Simulation summary

Crystal & Method & Result \\
\hline
CH$_2$C* → CH$_2$* + C* on Ru(0001) & harmonic transition-state theory on RPBE//rev-vdW-DF2 & log10(k$_f$/s⁻¹) at 200 °C -2.7; log10(k$_f$/s⁻¹) at 300 °C 0.1; log10(k$_f$/s⁻¹) at 400 °C 2.1; log10 of the reverse rate constant in s⁻¹ at 300 °C, per site at unit coverages 2.1 \\
elementary step CH$_3$C(CH)O* + O* → CH$_3$C(C)O* + OH* on Mo(321) & harmonic transition-state theory on RPBE//rev-vdW-DF2 & log10(k$_f$/s⁻¹) at 200 °C, per site at unit coverages -1.6; log10(k$_f$/s⁻¹) at 300 °C, per site at unit coverages 0.9; log10(k$_f$/s⁻¹) at 400 °C, per site at unit coverages 2.7; log10 of the reverse rate constant in s⁻¹ at 300 °C, per site at unit coverages 0.5 \\